Q: What does M05-2X give for Zn6Te5S in Cm (under biaxial strain of +2% in the (001) plane)?
A: The calculated electronic band gap is 3.98 eV.

Q: What does HSE give for ordered Hg0.5Zn0.5Se0.5S0.5 in Cc?
A: The cell volume per atom is 24.3 Å³ per atom.

Q: What does HSE give for RhAgCu4 in P4/mmm?
A: The calculated electronic band gap is 0.00 eV.

Q: What does HSE give for SrCu2O4 in I41/a?
A: The calculated electronic band gap is 2.32 eV.

Task: estimate the PET-OMat-S+D3(BJ) (machine-learned potential) result for Hg2SbI2 in P-1.
Answer: B0 16 GPa

Task: estimate the HSE06+BSE result for NaBiW2O8 in I-4.
Answer: lowest direct exciton binding energy 0.877 eV, optical gap (lowest bright exciton) 3.981 eV and refractive index at 589 nm including excitonic effects 2.284

Task: estimate the GGA-PBEsol result for ordered Cd0.5Hg0.5Se0.25Te0.75 in P3m1.
Answer: ΔEf -0.27 eV per atom

Task: estimate the GGA-PBEsol result for rhombohedral Sb in R-3m (+1.5% biaxial strain in the (10-10) plane).
Answer: DOS near EF (about ±0.2 eV) 0.075 states/eV per atom, strain energy 2.972 meV atom⁻¹ and mean in-plane stress σ∥ (positive = tensile) 1.033 GPa

Q: What does MACE-MPA-0 (machine-learned potential) give for ordered Mg0.5Hg0.5S in R-3m?
A: The elastic stiffness c11 is 55.53 GPa, the elastic stiffness c12 is 27.44 GPa, the elastic stiffness c13 is 30.69 GPa, the elastic stiffness c33 is 189.5 GPa and the elastic stiffness c44 is -0.24 GPa.

Q: What does HSE give for CaLaGa4 in Imm2?
A: The ΔEf is -0.61 eV per atom.

Q: What does r²SCAN give for ordered Cs0.2Rb0.8Cl in Immm (remark: doubtful)?
A: The hole effective mass mh* harmonically averaged over directions is 1.694 m_0.

Q: What does rMS-RPBEl give for Y2Mn2CSi2 in C2/m (pressure: 1.5 GPa)?
A: The DOS near EF (about ±0.2 eV) is 0.545 states/eV per atom, the spin polarisation of the electronic states near the Fermi level is -11.22 % and the largest local magnetic moment (spin contribution) is 1.617 Bohr magnetons.